Crystal  Symmetry  Functional  Remark  Directional harmonic mean hole mass ⟨1/mh*⟩⁻¹ [mₑ]
ordered Mg0.5Hg0.5S  R-3m  AK13  doubtful  1.133
NaAgF2 (sodium silver fluoride)  P21/m  DFT-PBEsol  doubtful  2.785